formula  case  method  remark  transition level below conduction band (+1/0) [eV]  transition level below conduction band (0/-1) [eV]  transition level above valence band (+1/0) [eV]  transition level above valence band (0/-1) [eV]
one N atom replacing one O atom in a-InGaZnO₄ cooled at a rate of 3 K ps⁻¹  at the position of a host O atom formerly bound to In (2.06 Å), In (2.09 Å) and In (2.10 Å)  DD-PBE0  a learned potential made the glass; not checked against measurements, and a related check on crystals missed; a single hole may be bound too weakly; one site in one model  1.63  0.77  1.95  2.81